| Crystal | System | Method | Remark | Bond dissociation energy at 0 K [eV] |
|---|---|---|---|---|
| gas-phase dissociation MeNH2 → CH3 + NH2 | parent molecule: methylamine | ωB97M-V//ωB97X-D3(BJ) | not checked against measurements | 3.58 |
| reaction MoFCl5(g) → MoFCl4(g) + Cl(g) | - | ωB97M-V//ωB97X-D3(BJ) | not checked against measurements; far from the other functionals | 0.98 |
| reaction Si(SiH3)F(g) → Si(SiH3)(g) + F(g) | - | PBE0-D3(BJ)//ωB97X-D3(BJ) | not checked against measurements | 5.77 |
| the gas-phase dissociation GaH(OtBu) → GaH + OtBu | - | CCSD(T)//ωB97X-D3(BJ) | not checked against measurements | 2.48 |